First-principles data

crystal, space group, system, functional, magnetic moment [μB per atom], measured
rhombohedral LaFeO3, #167, [11-20] axis strained uniaxially by -2%, DFT (r2SCAN), 0.98, "unstrained LaFeO3 (orthorhombic perovskite, Pnma): saturation moment per atom 0.0088 μB (single crystal, in a saturating field, weak ferromagnetic moment of canted antiferromagnet)"